Simulation summary

HSE06+D3 gives As2OSe2 (C2/m) a ρ of 5.097 g/cm^3, an average nearest-neighbor distance of 2.160 angstrom, a unit-cell parameter a of 10.97 angstrom, a b of 3.916 angstrom, a cell parameter along the c axis of 10.04 angstrom and a conventional-cell β of 101.8 degrees.

DFT (PBEsol) gives LiCd2GaTe4 (I-42m) a ρ of 5.324 g/cm^3, an average nearest-neighbor distance of 2.685 angstrom, a unit-cell parameter a of 6.408 angstrom, a cell parameter along the c axis of 12.33 angstrom and an average distance from Cd to its 4 nearest neighbors of 2.797 angstrom.

DFT (r2SCAN) gives CoRu3Ni4Si4 (cobalt ruthenium nickel silicide) (Pm) a ρ of 8.476 g/cm^3, an average nearest-neighbor distance of 2.304 angstrom, a unit-cell parameter a of 5.434 angstrom, a b of 3.685 angstrom, a cell parameter along the c axis of 6.939 angstrom and a conventional-cell β of 90.27 degrees.

DFT (r2SCAN) gives MnRuRh2Ga2 (Cm) a ρ of 10.23 g/cm^3, an average nearest-neighbor distance of 2.578 angstrom, a unit-cell parameter a of 8.480 angstrom, a b of 6.030 angstrom, a cell parameter along the c axis of 6.704 angstrom and a conventional-cell β of 108.3 degrees.

DFT (r2SCAN) gives Hf2Fe2IrRhAlIn (I212121) a ρ of 12.42 g/cm^3, an average nearest-neighbor distance of 2.665 angstrom, a unit-cell parameter a of 6.238 angstrom, a b of 6.239 angstrom, a cell parameter along the c axis of 12.45 angstrom and an average distance from Al to its 8 nearest neighbors of 2.653 angstrom.

DFT (r2SCAN) gives La4CoPd3Ge4N4 (I-42m) a ρ of 7.774 g/cm^3, an average nearest-neighbor distance of 2.156 angstrom, a unit-cell parameter a of 5.578 angstrom, a cell parameter along the c axis of 17.58 angstrom, an average distance from Pd to its 8 nearest neighbors of 2.628 angstrom and an average distance from Co to its 8 nearest neighbors of 2.563 angstrom.

r2SCAN+D3(BJ) gives Nb2MoWSe8 (niobium molybdenum tungsten selenide) (Pm) a ρ of 7.186 g/cm^3, an average nearest-neighbor distance of 2.559 angstrom, a unit-cell parameter a of 5.860 angstrom, a b of 3.383 angstrom, a cell parameter along the c axis of 12.94 angstrom and a conventional-cell β of 98.65 degrees.

DFT (r2SCAN) predicts that V3PtS7Te (R3m) has a ρ of 4.963 g/cm^3, an average nearest-neighbor distance of 2.366 angstrom, a unit-cell parameter a of 6.990 angstrom, a cell parameter along the c axis of 16.60 angstrom and an average distance from V to its 6 nearest neighbors of 2.439 angstrom.

DFT (r2SCAN) gives Zr5Ni2Pt (P-4m2) a ρ of 8.767 g/cm^3, an average nearest-neighbor distance of 2.677 angstrom, a unit-cell parameter a of 5.262 angstrom, a cell parameter along the c axis of 5.258 angstrom, an average distance from Pt to its 2 nearest neighbors of 2.629 angstrom and an average distance from Ni to its 2 nearest neighbors of 2.854 angstrom.

rev-vdW-DF2 predicts that Sn3ReSe8 (tin rhenium selenide) (Cm) has a ρ of 6.471 g/cm^3, an average nearest-neighbor distance of 2.613 angstrom, a unit-cell parameter a of 12.01 angstrom, a b of 3.704 angstrom, a cell parameter along the c axis of 13.57 angstrom and a conventional-cell β of 93.71 degrees.

rev-vdW-DF2 gives Cu2BiF8 (copper bismuth fluoride) (C2/m) a ρ of 5.416 g/cm^3, an average nearest-neighbor distance of 1.932 angstrom, a unit-cell parameter a of 9.598 angstrom, a b of 7.147 angstrom, a cell parameter along the c axis of 4.370 angstrom and a conventional-cell β of 93.16 degrees.

DFT (r2SCAN) gives Mg2Pb3Se3S2 (Imm2) a ρ of 6.441 g/cm^3, an average nearest-neighbor distance of 2.780 angstrom, a unit-cell parameter a of 4.055 angstrom, a b of 5.929 angstrom, a cell parameter along the c axis of 20.83 angstrom and an average distance from S to its 6 nearest neighbors of 2.917 angstrom.